{"compound": "rock-salt SeSr", "space_group": "Fm-3m, No. 225", "system": "+4.5% shear deformation between [001] and [110]", "method": "PET-OMAD-S (machine-learned potential)", "energy relative to the unstrained structure [meV/atom]": 3.630, "tangential stress [GPa]": 0.874}
{"compound": "wurtzite BP", "system": "+2% [0001] uniaxial strain", "method": "RPBE", "energy relative to the unstrained structure [meV/atom]": 6.091, "σ (uniaxial, tension positive) [GPa]": 8.124}
{"compound": "ZB InP", "system": "+1% [111] uniaxial strain", "method": "Vashishta (force field)", "energy relative to the unstrained structure [meV/atom]": 0.752, "σ (uniaxial, tension positive) [GPa]": 0.961}
{"compound": "ordered Si0.5Ge0.5", "space_group": "Pmma, No. 51", "system": "(001)-plane biaxial strain: -1.5%", "method": "LAK", "energy relative to the unstrained structure [meV/atom]": 5.330, "direction-averaged in-plane stress σ_ip (positive for tension) [GPa]": -2.613}
{"compound": "Sn2GeSi", "space_group": "P-4m2", "system": "+3% uniaxial strain along [001], other dimensions held", "method": "GFN1-xTB (tight binding)", "energy relative to the unstrained structure [meV/atom]": 6.464, "σ (uniaxial, tension positive) [GPa]": 2.425}
{"compound": "AlAsInP", "space_group": "P3m1, No. 156", "system": "(0001)-plane biaxial strain: +1.5%", "method": "PET-MAD-S 1.6+D3(BJ) (machine-learned potential)", "energy relative to the unstrained structure [meV/atom]": 5.053, "direction-averaged in-plane stress σ_ip (positive for tension) [GPa]": 2.212}
{"compound": "fcc Al", "system": "(001)-plane biaxial strain: -0.75%", "method": "PBE+D4", "remark": "doubtful: the k-mesh, or the interpolation on it, may be too coarse", "energy relative to the unstrained structure [meV/atom]": 1.424, "direction-averaged in-plane stress σ_ip (positive for tension) [GPa]": -1.777}
{"compound": "graphite (C)", "space_group": "P6_3/mmc, No. 194", "system": "(0001)-plane biaxial strain: +0.5%", "method": "LDA", "energy relative to the unstrained structure [meV/atom]": 1.731, "direction-averaged in-plane stress σ_ip (positive for tension) [GPa]": 6.317}
{"compound": "TiSiC2", "space_group": "P3m1", "system": "+1% uniaxial strain along [1-100]", "method": "r2SCAN", "energy relative to the unstrained structure [meV/atom]": 0.971, "σ (uniaxial, tension positive) [GPa]": 2.730}
{"compound": "wurtzite ZnO", "space_group": "P63mc", "system": "+2% uniaxial strain along [0001]", "method": "PBEsol", "energy relative to the unstrained structure [meV/atom]": 2.041, "σ (uniaxial, tension positive) [GPa]": 2.987}
{"compound": "GeN2Zn", "space_group": "R-3m, No. 166", "system": "(0001)-plane biaxial strain: +1.2%", "method": "PET-OMat-S (machine-learned potential)", "energy relative to the unstrained structure [meV/atom]": 4.168, "direction-averaged in-plane stress σ_ip (positive for tension) [GPa]": 5.522}
{"compound": "fluorite-type SrCl2", "space_group": "Fm-3m", "system": "+1% biaxial strain in the (110) plane, other dimensions held", "method": "PBE+D3(BJ)", "energy relative to the unstrained structure [meV/atom]": 1.453, "direction-averaged in-plane stress σ_ip (positive for tension) [GPa]": 0.786}
{"compound": "KTaO3", "space_group": "Pm-3m", "system": "-2% biaxial strain in the (001) plane", "method": "PBE", "energy relative to the unstrained structure [meV/atom]": 15.94, "direction-averaged in-plane stress σ_ip (positive for tension) [GPa]": -10.51}
{"compound": "GePt2SiTi2", "space_group": "P-4m2, No. 115", "system": "+2.25% shear deformation between [001] and [110]", "method": "PET-OMAD-S (machine-learned potential)", "energy relative to the unstrained structure [meV/atom]": 2.305, "tangential stress [GPa]": 1.912}
{"compound": "CuAu-ordered GaAlAs2", "space_group": "P-4m2", "system": "+2.4% biaxial strain in the (110) plane, other dimensions held", "method": "RPBE", "energy relative to the unstrained structure [meV/atom]": 11.83, "direction-averaged in-plane stress σ_ip (positive for tension) [GPa]": 3.011}
{"compound": "zinc-blende ZnSe", "space_group": "F-43m", "system": "+2.4% biaxial strain in the (001) plane, other dimensions held", "method": "PBEsol", "energy relative to the unstrained structure [meV/atom]": 10.19, "direction-averaged in-plane stress σ_ip (positive for tension) [GPa]": 3.062}